Computed values

crystal  space group  case  theory  offset Δr(S) from the lattice site [Å]
copper  Fm-3m  O_i–S_Cu defect pair, 3.85 Å pair in a 108-site cell, 1 host atom common to both first shells, O–Cu coordination number 6  r2SCAN meta-GGA  0.18